Simulation summary

Calculations on a Ga atom (bonded to 4 O at 1.80 to 1.90 Å) in amorphous In-Ga oxide (In:Ga = 1:1) (defect-free, quenched sample 6) with LAK on r²SCAN geometries (remark: such values missed their lab check; a learned potential made the glass) yield a ⁷¹Ga NMR quadrupolar coupling parameter C_Q of -23.6 MHz. Calculations on a surface Ta atom (bonded to 5 N, and to O of the adsorbate; level with the adsorbate-free surface's top heavy atom) beside intact adsorbed NO on TaN(100) (cubic, clean, distorted) (surface coverage 0.65 nm⁻²) with r²SCAN on r²SCAN+rVV10 geometries (remark: the thin slab distorts; the surface is metastable, as it has a lower form; a bond of the surface opens) yield a ground-state partial charge on Ta from Bader analysis of 2.31 e and a q_Bader(Ta) with the core hole (hole charge included) of 1.87 e. With r²SCAN+rVV10//rev-vdW-DF2, we obtain for SiHF3(a) → SiHF2(a) + F(a) on the Pt(111) facet (remark: not checked against measurements) a reaction energy for separately adsorbed reactants and products of 0.97 eV. With r²SCAN+rVV10, we obtain for the reaction N-H* + Sn(tBu)(NMe2)3 → N-Sn(tBu)(NMe2)2* + HNMe2 (first ligand exchange) on β-Si3N4(0001) slab with 6.0 NH2 and 6.0 NH surface sites per nm² (in-plane supercell area of 1.50 nm²) (remark: this method missed its lab check on barriers; includes a rearrangement after desorption) an overall barrier height including desorption, max(Ej − Ei) over all states i and later states j of 1.22 eV. With ωB97X-D3(BJ), we obtain for the bimolecular gas-phase exchange TaH2F3 + SiH4 → TaH3F2 + SiH3F a Ta-H distance (new bond, first product) of 1.73 angstrom, a Mayer bond index for the Ta-H bond formed in the first product of 0.96, a q_Hirshfeld(Ta) in product 1 of 0.73 e, a distance between the newly bonded Si and F atoms in the second product of 1.61 angstrom, a BO_Mayer(Si–F) of the new bond in product 2 of 1.06 and a Hirshfeld charge on Si in the second product of 0.43 e. Calculations on an O atom (neighbours Zn at 1.89 Å (which has 3 O), Zn at 1.97 Å (4 O), Zn at 2.01 Å (4 O), In at 2.23 Å (4 O); 3.37 Å from the defect) at an O vacancy holding one H (charge 0; as H on metal; the missing O was bonded to 3 In; nearest metals In at 2.1 Å, In at 2.2 Å, In at 2.8 Å, In at 3.5 Å and Zn at 3.6 Å) in amorphous In-Zn oxide (In:Zn = 1:5) with LAK on r²SCAN geometries (remark: a learned potential made the glass; it may ionize in a larger cell; this form is never the stable one in HSE06) yield an integrated s spin density within the atom's PAW sphere of 0.008 electrons and a p contribution to the atom's net spin in its projector augmented-wave (PAW) sphere of 0.059 electrons. Calculations on the etch step (*Ge)GeBr3 + HCl(g) → *GeH + GeBr3Cl(g) (HCl breaking the last Ge-Ge back bond; once the site has reacted with 2 Br2) on Br-terminated Ge(100)-(2×1) (one Br per dimer atom) (simulation cell of 1.28 nm²) with rev-vdW-DF2//r²SCAN+rVV10 (remark: not checked against measurements; includes the strain of a crowded layer) yield a reactant adsorption energy (negative if bound) of -0.18 eV. With r²SCAN+rVV10, we obtain for wurtzite Zn0.67Mg0.33O with Se on 4.17% of the anion sites (stress-free, one quasi-random Zn32Mg16O46Se2 cell, uniform polarization reversal through the layered hexagonal structure) (remark: not checked against measurements) a polarization reversal barrier of 77.5 meV per formula unit, an energy difference between the reversed and initial states at fixed dopant positions of 8.6 meV per formula unit and a Ps along c (ΔP/2) of 79.7 μC cm⁻². With binary-encounter-Bethe (BEB) theory on G0W0 levels//ωB97X-D3(BJ), we obtain for gaseous InH2(SiMe3) (name: dihydrido(trimethylsilyl)indium) (remark: this method missed its lab check) a total electron ionization (EI) cross-section maximum of 18.8 Å². With r2SCAN meta-GGA, we obtain for a Ga atom (with a share of the trapped electrons; neighbours O at 1.88, 1.92 and 1.98 Å; nearest metal Ga at 2.47 Å; 1.63 Å from the defect) at an O vacancy (charge 0; the missing O was bonded to 1 In and 2 Ga; nearest metals Ga at 1.6 Å, Ga at 1.6 Å, In at 2.9 Å, Ga at 3.1 Å and Zn at 3.1 Å) in amorphous mixed oxide of indium, gallium and zinc in the atomic proportions 1:2:1 (remark: not checked against measurements; a learned potential made the glass; with the core hole its sign may differ) an initial-state Ga 1s core-level binding energy shift relative to the Ga average in the defect-free film of 0.01 eV and an initial-state gallium 1s core-electron binding energy minus that of the same atom without the defect of 0.06 eV. With r2SCAN meta-GGA, we obtain for an O atom (bonded to 2 In and 1 Zn; 2.71 Å from the defect) at an O vacancy holding one H (charge -1; as H on metal; the missing O was bonded to 2 Ga and 2 Zn; nearest metals Ga at 1.6 Å, Zn at 1.7 Å, Zn at 2.0 Å, Ga at 2.5 Å and Zn at 3.4 Å) in non-crystalline InGaZnO4 formed by cooling at 3 kelvin per picosecond (remark: such values missed their lab check; a learned potential made the glass; it may ionize in a larger cell; metals trap two of the electrons, and in HSE06 such forms are almost never as stable as charge +1; the sign means little, as η is near 1) a ¹⁷O NMR quadrupolar coupling parameter C_Q of 4.70 MHz and an EFG asymmetry parameter η of 0.92. With optB88-vdW//rev-vdW-DF2, we obtain for CHCHCCHC on the (001) face of Al/Cu-terminated η2-CuAl in the b < c < a setting (remark: the same calculation in rev-vdW-DF2 missed its lab check) an energy of formation from CH4(g) and H2(g) of 6.78 eV.